crystal; method; remark; conduction band minimum relative to the vacuum level [eV]
β-Si3N4(0001) with 6.0 F and 6.0 NH per nm²; HSE06//r²SCAN+rVV10; "this level lies at the slab's back; a thin slab's edges, which may be those of its other face"; -1.87